Formula; Symmetry; Case; Method; Remark; Result
Ba2HfSe2S2; I4/mmm; Hf vacancy; hybrid DFT (HSE06); further charges may be stable; "(0/2+) defect level above the top of the valence band 0.86 eV; (0/2+) defect level below the bottom of the conduction band 0.55 eV; (4−/0) defect level above the top of the valence band 1.31 eV; (4−/0) defect level below the bottom of the conduction band 0.09 eV"
nickel monoboride; Cmcm; (0 1 0) slab, Ni-terminated, with B beneath; DFT (r2SCAN); -; surface formation energy 1.96 J/m^2
CeCd; P4/mmm; (0 0 1) slab, Cd-terminated, with Ce beneath; DFT (r2SCAN); -; workfunction 3.85 eV
magnesium orthotellurate; R-3; Te_{i}, in the growth that favours it most; r²SCAN with HSE06 band edges; further charges may be stable; formation energy with the Fermi level at midgap 6.67 eV
wurtzite gallium(III) nitride; P63mc; P_{N}-H_{i}; hybrid DFT (HSE06); shallow levels aren't counted; "q_max (most positive stable charge) 1 e; q_min (most negative stable charge) -1 e"
NbO(AsO4); P4/n; V_{O}, site 2c at 0.25 0.25 0.73, in the growth that favours it most; r²SCAN with HSE06 band edges; further charges may be stable; "formation energy at the VBM for charge state +2 -4.36 eV; formation energy at the VBM for charge state +1 -0.46 eV"
C14H28CoN2O12; P-1; (1 0 1) slab, terminated by H (out of 3 H), with H (out of C2H), O (out of C2O), H3O2 (out of H5NO2) and HO beneath, from the bulk band edges; r²SCAN+U+rVV10; -; ionization energy 6.22 eV
PbTi2O5; Pmmn; (0 0 1) slab, Pb-terminated, with 2 O and 2 Ti beneath; DFT (r2SCAN); -; displacement of surface lead atoms away from the middle of the slab -0.15 Å
Ge7Si25; P1; V_{Ge}^{0}, site 1a at 0 0 0, Ge-rich; DFT (r2SCAN); ends as Si on Ge's site beside a vacancy of Si; E_f 3.51 eV
Y2Co7; R-3m; (10-11) slab, Y-terminated, with Co beneath and, on the other side, Co-terminated, with Y beneath; DFT (r2SCAN); -; "surface energy averaged over both terminations 1.71 J/m^2; mean direction-averaged surface stress (tensile positive) 2.3 N/m"
Ca2V2O7; C2/m; Ca on V's site; r²SCAN with HSE06 band edges; -; "number of singly occupied orbitals in the +3 charge state 0.00; number of singly occupied orbitals in the +2 charge state 1; number of singly occupied orbitals in the +1 charge state 0.00; number of singly occupied orbitals in the -1 charge state 0.00; number of singly occupied orbitals in the -2 charge state 1; number of singly occupied orbitals in the -3 charge state 0.00"
fergusonite lutetium niobate; -; N_{O}, site 8f at 0.25 0.03 0.79, in the growth that favours it most; r²SCAN with HSE06 band edges; -; "formation energy at the VBM for charge state +3 -2.08 eV; formation energy at the VBM for charge state +2 -0.92 eV; formation energy at the VBM for charge state 0 2.73 eV; formation energy at the VBM for charge state -1 4.53 eV"
Ag3SbBr8; R-3m; -; r²SCAN+rVV10; -; net spin moment μS from a spin-orbit calculation 1.38 μB per formula unit
BaSb2Se4; P21/c; Sb_{i}; hybrid DFT (HSE06); further charges may be stable; "(1+/3+) defect level above the top of the valence band 0.75 eV; (1+/3+) defect level below the bottom of the conduction band 0.90 eV; (1−/1+) defect level above the top of the valence band 1.00 eV; (1−/1+) defect level below the bottom of the conduction band 0.64 eV"
GdPSe2S2; P-1; -; r²SCAN+rVV10; -; "exfoliation energy per unit area 15.1 meV/Å²; E_exf 55 meV atom⁻¹; ionization potential (IP) of the isolated layer 6.65 eV; 1L electron affinity 4.29 eV"
FeOCl-type titanium nitride bromide; -; N_{i}, in equilibrium with the phases into which the crystal would decompose; r²SCAN+rVV10 with HSE06 band edges; further charges may be stable; "formation energy at the VBM for charge state +3 0.18 eV; formation energy at the VBM for charge state +2 1.64 eV; formation energy at the VBM for charge state +1 2.57 eV; formation energy at the VBM for charge state 0 3.51 eV; formation energy at the VBM for charge state -1 4.52 eV"
diamond cubic Si; Fd-3m; Sn on Si's site next to Sn on Si's site; hybrid DFT (HSE06); -; total spin moment for q = 0 0 μ_B
Cr3Te4; C2/m; -; r²SCAN+rVV10; -; shortest Cr–Te distance 2.71 Å
o-hafnium dioxide; Pca21; Y_{Hf}-Y_{Hf}; hybrid DFT (HSE06); "the host may rearrange around Y_Hf–Y_Hf(+2); shallow levels aren't counted"; q_max (most positive stable charge) 2 e
CsRb3KHg; P21/m; -; DFT (r2SCAN); -; cell volume per atom 75.3 Å³/atom
ordered inverse spinel zinc orthostannate; P4122; (1 1 0) slab, terminated by half a plane of Zn, with ZnO beneath; DFT (r2SCAN); -; displacement of surface zinc atoms away from the middle of the slab -0.72 Å
Co2P2O7; P-1; (001) surface, ending in 2 O over Co, from the bulk band edges; hybrid DFT (HSE06); -; ionization energy 7.95 eV
dysprosium oxysulfide; P-3m1; V_{S}^{0}, S-rich; DFT (r2SCAN); -; "formation energy without structural relaxation 5.17 eV; change in total magnetic moment excluding 4f moments 0.0 μ_B"
titanium orthosilicate; F-43m; Co_{Ti}; hybrid DFT (HSE06); further charges may be stable; "acceptor ionization energy (1−/0) 2.31 eV; (1−/0) defect level below the bottom of the conduction band 3.55 eV; (2−/1−) defect level above the top of the valence band 4.83 eV; (2−/1−) defect level below the bottom of the conduction band 1.02 eV"
CsCl-type LaHg; -; (1 0 0) slab, La-terminated, with Hg beneath and, on the other side, Hg-terminated, with La beneath; DFT (r2SCAN); -; "surface energy averaged over both terminations 0.99 J/m^2; mean direction-averaged surface stress (tensile positive) 0.5 N/m"
HfZr3N; Pmn21; (100) surface, ending in 2 Zr over HfZrN; DFT (r2SCAN); -; workfunction 3.09 eV
alpha-magnesium arsenide; -; V_{Mg}; hybrid DFT (HSE06); further charges may be stable; "(1−/2+) defect level above the top of the valence band 0.37 eV; (1−/2+) defect level below the bottom of the conduction band 1.68 eV; (2−/1−) defect level above the top of the valence band 0.72 eV; (2−/1−) defect level below the bottom of the conduction band 1.33 eV"
TbPt2Si; Pnma; (010) surface, ending in Pt over TbSi; DFT (r2SCAN); -; workfunction 4.29 eV
Cu2HgSnS4; I-42m; H_{i}; r²SCAN with HSE06 band edges; -; "(0/1+) defect level above the top of the valence band 0.69 eV; donor ionization energy (0/1+) 0.00 eV"
MgZrIrIn; F-43m; Ge_{In}; hybrid DFT (HSE06); -; "(0/1+) defect level above the top of the valence band 1.09 eV; donor ionization energy (0/1+) 0.01 eV"
La0.35Y0.65NbO4; C2/c; random alloy; hybrid DFT (HSE06); -; calculated energy band gap 5.26 eV
Zn3In2Se6; R3; Li_{Zn}; r²SCAN+rVV10 with HSE06 band edges; further charges may be stable; "number of singly occupied orbitals in the 0 charge state 1; number of singly occupied orbitals in the -1 charge state 0.00"